Simulation summary

crystal	symmetry	case	method	calculated VBM–CBM gap [eV]
Zr3GeO8	Pmmm	+1% uniaxial strain along [010]	r²SCAN	1.89